DFT results

Calculations on a Si atom (bonded to 3 Si at 2.34 to 2.38 Å and 1 Sb at 2.62 Å; bonded to the added Sb; 1.0 Å into the Si from the interface) at a Si dangling bond (backed by two O and one Si) with Sb in place of the Si (charge 0; 1.7 Å into the amorphous SiO2 from the interface) in a stack of (110)Si/SiO2 structure with r2SCAN ΔSCF on HSE06 geometries (remark: atoms' shifts narrowly missed their lab check; one small model of the interface; the frozen core made Si's shifts 12% too large in test molecules) yield a core-level Si 2p binding-energy shift (relative to the mean line inside the Si without the defect) of -0.22 eV.

With HSE06 ΔSCF, we obtain for a Si atom (bonded to 3 O at 1.65 to 1.69 Å and 1 Si at 2.56 Å; 1.4 Å from the defect's centre; 5.6 Å into the amorphous SiO2 from the interface at the Si face (0001) of 4H-SiC) at an O vacancy (charge 0; 5.4 Å into the amorphous SiO2 from the interface at the C face (000-1) of 4H-SiC) in a stack of nitrided SiO2 layer on the basal faces of 4H-SiC (remark: atoms' shifts narrowly missed their lab check; one small model of the interface; the frozen core made Si's shifts 12% too large in test molecules) a core-level Si 2p binding-energy shift (relative to the same atom without the defect) of -0.49 eV.

Calculations on Pd_Si in 4H-silicon carbide (4H polytype, charge +2, on the Si site with 4 C at 1.89 to 1.90 Å, atom: Si with 4 C at 1.87 to 1.90 Å, 3.1 Å from the defect) with r2SCAN ΔSCF (remark: such values missed their lab check; the frozen core may make Si's shifts 10 to 20% too large) yield a core-level Si 2p binding-energy shift (relative to the same site in the perfect crystal) of 0.74 eV, a core-level Si 2p binding-energy shift (relative to the mean over Si's sites in the perfect crystal) of 0.76 eV, an initial-state part of the Si 2p shift (relative to the same site in the perfect crystal) of 0.80 eV and a final-state (screening) part of the Si 2p shift (relative to the same site in the perfect crystal) of -0.06 eV.

With r2SCAN ΔSCF on HSE06 geometries, we obtain for a Si atom (bonded to 4 O at 1.60 to 1.64 Å; 7.7 Å from the defect's centre; 4.8 Å into the amorphous SiO2 from the other interface) at interstitial H (charge +1; 1.3 Å into the amorphous SiO2 from the interface) in a stack of monoclinic-phase (001) HfO2 on top of a-SiO2 (remark: atoms' shifts narrowly missed their lab check; one small model of the interface; the frozen core made Si's shifts 12% too large in test molecules) a core-level Si 2p binding-energy shift (relative to the mean line inside the amorphous SiO2 without the defect) of -0.10 eV.

With PBEsol ΔSCF on HSE06 geometries, we obtain for a Si atom (bonded to 3 O at 1.63 to 1.65 Å and 1 Si at 2.43 Å; 1.4 Å from the defect's centre; 4.5 Å into the amorphous SiO2 from the interface) at an O vacancy (charge 0; 5.2 Å into the amorphous SiO2 from the interface) in a stack of SiO2-on-Si3N4 structure (remark: atoms' shifts narrowly missed their lab check; one small model of the interface; the frozen core made Si's shifts 12% too large in test molecules; includes this model's interface dipole) a core-level Si 2p binding-energy shift (relative to the mean line inside the amorphous Si3N4 without the defect) of 0.88 eV, an initial-state part of the Si 2p shift (relative to the mean line inside the amorphous Si3N4 without the defect) of 0.35 eV and a final-state (screening) part of the Si 2p shift (relative to the mean line inside the amorphous Si3N4 without the defect) of 0.53 eV.

Calculations on a Si atom (bonded to 4 O at 1.61 to 1.64 Å; bonded to the added O; 2.6 Å into the amorphous SiO2 from the Si/SiO2 interface at the channel's upper face) at interstitial O (charge 0; 1.4 Å into the amorphous SiO2 from the Si/SiO2 interface at the channel's upper face) in a stack of HfO2/SiO2 on Si(001) with PBEsol ΔSCF on HSE06 geometries (remark: atoms' shifts narrowly missed their lab check; one small model of the interface; atoms move off their sites; the frozen core made Si's shifts 12% too large in test molecules) yield a core-level Si 2p binding-energy shift (relative to the same atom without the defect) of -0.06 eV, an initial-state part of the Si 2p shift (relative to the same atom without the defect) of -0.16 eV and a final-state (screening) part of the Si 2p shift (relative to the same atom without the defect) of 0.10 eV.

With r2SCAN ΔSCF on HSE06 geometries, we obtain for a Si atom (bonded to 1 N at 1.83 Å and 3 Si at 2.34 to 2.47 Å; bonded to the added N; 1.7 Å into the Si from the interface) at a Si dangling bond (backed by three Si) with N in place of the Si (charge 0; 1.0 Å into the Si from the interface) in a stack of (001)Si/HfO2 structure (remark: atoms' shifts narrowly missed their lab check; one small model of the interface; the frozen core made Si's shifts 12% too large in test molecules) a core-level Si 2p binding-energy shift (relative to the mean line inside the Si without the defect) of 0.97 eV.

Calculations on a Si atom (bonded to 3 Si at 2.35 to 2.42 Å; 2.1 Å from the defect's centre; 2.0 Å into the Si from the interface) at a Si vacancy (charge -2; 3.4 Å into the Si from the interface) in a stack of pseudomorphic Si0.5Ge0.5 on Si(001) with PBEsol ΔSCF on HSE06 geometries (remark: atoms' shifts narrowly missed their lab check; one small model of the interface; the frozen core made Si's shifts 12% too large in test molecules; includes this model's interface dipole) yield a core-level Si 2p binding-energy shift (relative to the mean line inside the Si0.5Ge0.5 without the defect) of -0.78 eV, an initial-state part of the Si 2p shift (relative to the mean line inside the Si0.5Ge0.5 without the defect) of -0.66 eV and a final-state (screening) part of the Si 2p shift (relative to the mean line inside the Si0.5Ge0.5 without the defect) of -0.12 eV.